Computed values

formula, system, functional, remark, d_min(Cl_ads–Pt_surf) [angstrom], d_max(Cl–Pt) to the surface [angstrom], perpendicular height above the outermost heavy atom of the adsorbate-free substrate [angstrom]
clean Pt(111) surface, "Cl atom (bonded to 3 Pt of the surface) of reacted HCl (split into Cl (on Pt) and H (on Pt)), adsorption density 0.94 nm⁻²", r²SCAN+rVV10, other products may be lower, 2.46, 2.47, 1.8